Simulation summary

rhombohedral Al6Ge5 in R-3c | r²SCAN | temperature coefficient of the band gap at 300 K -0.49 meV/K | zero-point motion correction to the bandgap -66 meV | band gap renormalization at 300 K -173 meV | thermal shift of the energy gap on going from 0 to 300 K -107 meV | mean optical dielectric constant 27.40
Ag3P11 in Cm | r²SCAN | electron-phonon contribution to the band gap temperature coefficient at 300 K (fixed lattice) -0.26 meV/K | constant-volume zero-point band-gap renormalisation -62 meV | phonon-induced band gap shift at 300 K (fixed lattice, including zero-point motion) -108 meV
orthorhombic Mg3V2O8 (magnesium orthovanadate) in Cmce | r²SCAN | thermal expansion contribution to the band gap temperature coefficient at 300 K -0.07 meV/K | lattice expansion contribution to the zero-point renormalization of the band gap -22 meV | band gap shift at 300 K due to zero-point and thermal lattice expansion -34 meV
3R-molybdenum ditelluride | r²SCAN | electron-phonon contribution to the band gap temperature coefficient at 300 K (fixed lattice) -0.25 meV/K | constant-volume zero-point band-gap renormalisation -31 meV | phonon-induced band gap shift at 300 K (fixed lattice, including zero-point motion) -86 meV
Cu3PS4 in Pmn21 | r²SCAN | temperature coefficient of the band gap at 300 K -0.49 meV/K | zero-point motion correction to the bandgap -124 meV | band gap renormalization at 300 K -208 meV | thermal shift of the energy gap on going from 0 to 300 K -84 meV | mean optical dielectric constant 8.70
cubic Zn3CdSe4 in P-43m | r²SCAN | electron-phonon contribution to the band gap temperature coefficient at 300 K (fixed lattice) -0.30 meV/K | constant-volume zero-point band-gap renormalisation -57 meV | phonon-induced band gap shift at 300 K (fixed lattice, including zero-point motion) -123 meV
cubic cadmium sulfide in F-43m | r²SCAN | electron-phonon contribution to the band gap temperature coefficient at 300 K (fixed lattice) -0.44 meV/K | constant-volume zero-point band-gap renormalisation -85 meV | phonon-induced band gap shift at 300 K (fixed lattice, including zero-point motion) -184 meV
Cu2BeSiS4 in I-42m | r²SCAN | temperature coefficient of the band gap at 300 K -0.13 meV/K | zero-point motion correction to the bandgap -95 meV | band gap renormalization at 300 K -104 meV | thermal shift of the energy gap on going from 0 to 300 K -9 meV | mean optical dielectric constant 6.60